First-principles data

bilayer of WSiGeN4 (N-Si-N-W-N-Ge-N from the bottom) on WSiGeN4 (N-Ge-N-W-N-Si-N from the bottom) in AbBcBbA BcCaCcB stacking, stacking order: bottom → top, anions: uppercase by optB86b-vdW (remark: not checked against measurements) -> van der Waals gap (distance between facing atomic planes) 2.981 Å, electrostatic potential difference (vacuum above minus vacuum below) 170.6 mV, wavenumber of the rigid-layer shear mode 14.8 cm^-1, interlayer breathing frequency ω_LB in the rigid-layer model 25.9 cm^-1, average electrostatic potential at the top-layer atoms relative to the bottom-layer atoms 167.1 mV
bilayer of GaSe-type GaInSe2 (Se-Ga-In-Se from the bottom) on ZrSe2 in AbC AbbA stacking, stacking written from the bottom layer up, anion sites capitalized, lattice mismatch fully accommodated by strain by r2SCAN+rVV10 (remark: not checked against measurements) -> van der Waals gap (distance between facing atomic planes) 3.129 Å, electrostatic potential difference (vacuum above minus vacuum below) -242.0 mV, wavenumber of the rigid-layer shear mode 15.5 cm^-1, interlayer breathing frequency ω_LB in the rigid-layer model 27.2 cm^-1, net number of electrons transferred per unit area from the lower layer to the upper layer -1.13 ×10¹² cm⁻²